Calculated properties

Formula & Symmetry & System & Theory & Remark & Result \\
\hline
PoSe₂ & C2/m, monoclinic & - & vdW-DF & - & electron effective mass 0.22 electron masses \\
Pb₅Hg₂S₆Se & Imm2, orthorhombic & in the unit cell of Cd₅Hg₂S₆Se & HSE & - & calculated smallest direct gap 0.733 eV \\
HfZrZnGa & I4̄m2, tetragonal & - & LDA & - & density of states within about 0.2 eV of the Fermi level 0.675 states/eV per atom; mean Fermi velocity 4.194 10⁵ m/s \\
AgNaSn₂I₆ & R3, rhombohedral & - & GGA-PBEsol & - & volume 37.1 Å³ per atom \\
Pt₂Rh₃Al₅ & P4/mmm, tetragonal & - & r²SCAN & - & formation energy -1.08 eV per atom \\
Cs₂KOCl & P4/mmm, tetragonal & - & GGA-PBEsol & without LO-TO splitting & highest zone-center phonon 259 cm⁻¹ \\
Zn₃S₂Se & Pmn2₁, orthorhombic & - & GGA-PBEsol & - & formation energy -0.77 eV per atom \\
Sr2AuP & Fm-3m & - & SOGGA11 & - & lowest optical phonon at the zone centre (negative if imaginary) 64.18 cm⁻¹; birefringence (extraordinary less ordinary index) 0.000 \\